With r2SCAN, we obtain for MgCrZn₄ (space group F-43m) an electrons per atom (filled shells, Cr 3d) of 5.2, a band centre from the Fermi level (filled shells, Cr 3d) of -2.05 eV, an electrons per atom (filled shells, Zn 3d) of 10 and a band centre from the Fermi level (filled shells, Zn 3d) of -7.90 eV.

Calculations on Ti₄SbN₂S (space group P-6m2) with r2SCAN yield an electrons per atom (filled shells, Ti 3d) of 2.8, a band centre from the Fermi level (filled shells, Ti 3d) of -2.81 eV, an electrons per atom (filled shells, Sb 5s) of 1.6, a band centre from the Fermi level (filled shells, Sb 5s) of -10.21 eV, an electrons per atom (filled shells, Sb 5p) of 3.5 and a band centre from the Fermi level (filled shells, Sb 5p) of -3.86 eV.

Calculations on Ba₂Au₆AlGe (space group Immm) with r2SCAN yield an electrons per atom (filled shells, Ba 5p) of 6.0, a band centre from the Fermi level (filled shells, Ba 5p) of -14.23 eV, an electrons per atom (filled shells, Au 5d) of 9.8, a band centre from the Fermi level (filled shells, Au 5d) of -4.68 eV, an electrons per atom (filled shells, Al 3p) of 2.9 and a band centre from the Fermi level (filled shells, Al 3p) of -3.40 eV.

Calculations on Ba2ZnGe2 (space group C2/m) with r2SCAN yield an electrons per atom (filled shells, Ge 4p) of 3.8 and a band centre from the Fermi level (filled shells, Ge 4p) of -2.06 eV.

Calculations on Nb6PtAl (space group Pm-3) with r2SCAN yield an electrons per atom (filled shells, Nb 4d) of 4.3, a band centre from the Fermi level (filled shells, Nb 4d) of -2.15 eV, an electrons per atom (filled shells, Pt 5d) of 8.7, a band centre from the Fermi level (filled shells, Pt 5d) of -4.47 eV, an electrons per atom (filled shells, Al 3p) of 2.2 and a band centre from the Fermi level (filled shells, Al 3p) of -2.78 eV.

With r2SCAN, we obtain for Zr₃P (space group P4₂/n) an electrons per atom (filled shells, Zr 4d) of 3.1, a band centre from the Fermi level (filled shells, Zr 4d) of -1.66 eV, an electrons per atom (filled shells, P 3p) of 3.7 and a band centre from the Fermi level (filled shells, P 3p) of -4.14 eV.

With r²SCAN+U, we obtain for BiMnIrO₆ (space group P4₂nm) an electrons per atom (filled shells, Ir 5d) of 6.4, a band centre from the Fermi level (filled shells, Ir 5d) of -4.14 eV, an electrons per atom (filled shells, O 2p) of 4.9 and a band centre from the Fermi level (filled shells, O 2p) of -4.13 eV.

Calculations on MgFeSn₂ (space group Cmcm) with r2SCAN yield an electrons per atom (filled shells, Fe 3d) of 7.0, a band centre from the Fermi level (filled shells, Fe 3d) of -2.18 eV, an electrons per atom (filled shells, Sn 5s) of 1.5, a band centre from the Fermi level (filled shells, Sn 5s) of -7.48 eV, an electrons per atom (filled shells, Sn 5p) of 3.1 and a band centre from the Fermi level (filled shells, Sn 5p) of -3.44 eV.